GGA-PBEsol predicts that L12-ordered PdFe₃ (spins ferromagnetic) has a magnetization M of 2.1 μ_B/atom.